Simulation summary

LAK ΔSCF on r2SCAN geometries gives an In atom (neighbours O at 2.10, 2.20, 2.23, 2.24 and 2.41 Å; H at 1.80 Å; nearest metal Zn at 3.09 Å; 1.8 Å from the defect) at an O vacancy holding one H (charge -1; as H on metal; the missing O was bonded to 3 In and 1 Ga; nearest metals Ga at 1.5 Å, Zn at 1.9 Å, Ga at 2.2 Å, Zn at 3.2 Å and Ga at 3.3 Å) in amorphous InGaZnO4 (remark: not checked against measurements; a learned potential made the glass; metals trap two of the electrons, and in HSE06 such forms are almost never as stable as charge +1; without the cell's charged background, about 0.2 eV higher per unit of positive charge) an In 3d core-level binding energy shift relative to the In average in the defect-free film of -0.28 eV.